DFT results

According to r²SCAN+rVV10 with HSE06 band edges, P42/mnm RuO2 (100) on a Pm-3m LaAlO3 (110) substrate (remark: this method failed a lab check: a barrier's change between two metals on one substrate) has an Ec − EF at the interface of 2.42 eV and an EF − Ev at the interface of 2.45 eV. According to DFT-r2SCAN, amorphous BeMgO2 on GaN (remark: a learned potential made the glass) has a dielectric film density of 2.684 g/cm3 and a high-frequency dielectric constant of the insulator of 2.739. According to DFT-r2SCAN, a crystalline V gate electrode on amorphous ZrO2, with 4.5 O/nm² at the interface (remark: a learned potential made the glass) has a work function Φ of the detached electrode of 4.851 eV and a rigid work of separation of 3.739 J/m^2. According to r²SCAN with HSE06 band edges, the CdS (10-10)/YIr interface (remark: this method failed its lab check) has an Ec − EF at the interface of 0.01 eV and an EF − Ev at the interface of 2.15 eV. According to r²SCAN+rVV10, C2/m CuAl(10-1) on P6/mmm YCu5(10-10) has an ideal work of separation (W_sep) of 3.25 J/m^2, a shortest distance across the interface of 2.34 Å and a contact potential difference of 0.03 eV. According to HSE06 + SOC, InSb0.625As0.375/Ga0.5625In0.4375Sb on Ga0.5625In0.4375Sb(001) (remark: a layer has next to no gap) has a conduction band lineup (second layer measured from the first layer) of 0.342 eV, a valence band lineup (first layer measured from the second layer) of -0.083 eV, a calculated Eg(first layer) of -0.023 eV and a calculated Eg(second layer) of 0.236 eV. At the r²SCAN+rVV10 level, the TiAl (101)/KCl (001) interface (remark: this method failed a lab check: a work of adhesion's change between two substrates) shows a separation work of 0.31 J/m^2, a work of adhesion (lesser of the work of separation and twice the metal surface energy) of 0.31 J/m^2 and a wetting angle of 148 °. According to DFT-r2SCAN, the BeTe (001)/La5Si3 interface has a γ_int of -1.40 J/m^2. At the DFT-r2SCAN level, a crystalline Ta3HfC4 gate electrode on amorphous HfO2, with 7 O/nm² at the interface (remark: a learned potential made the glass) shows a work function Φ of the detached electrode of 5.313 eV. At the r²SCAN+rVV10 with HSE06 band edges level, P63/mmc Hf(10-11) on I4122 CdAs2(110) (remark: this method failed a lab check: a barrier's change between two metals on one substrate) shows an Ec − EF at the interface of 0.17 eV and an EF − Ev at the interface of 0.74 eV. According to r²SCAN+rVV10, a film of F-43m AgI (110) on I-42d AgInTe2 (110) (remark: not checked against measurements) has a valence band lineup (film measured from the substrate) of -0.43 eV and a conduction band lineup (film measured from the substrate) of 0.73 eV. At the r²SCAN with HSE06 band edges level, a crystalline TiVC2 gate electrode on amorphous ZrO2, with 7 O/nm² at the interface (remark: a learned potential made the glass; doubtful) shows an EF − Ev at the interface of 4.013 eV.